DFT results

formula; space group; method; orbital moment of Cr for c-axis magnetisation [μ_B]; μ_orb of Cr (spins ∥ a) [μ_B]
VCrCo; P4/nmm; r2SCAN + SOC; -0.007; -0.005